crystal & symmetry & theory & net magnetization [μB per atom] \\
\hline
CuNbSe$_2$ & Pbca & r2SCAN+rVV10 & 0.00 \\
Be4Se3S & Pmn21 & HSE06 & 0.00 \\